Computed values

AlN (aluminum nitride), pair made of scandium on the aluminum site and a native nitrogen interstitial (Sc(Al)–N(i)), charge 0, spin 1/2, about Cs symmetry, nucleus: Sc with 6 N at 2.03 to 2.78 Å, part of the defect, 2.08 Å from the atom with the most spin
functional: PBEsol on HSE06 geometries
Voronoi spin population of the atom: -0.009 electrons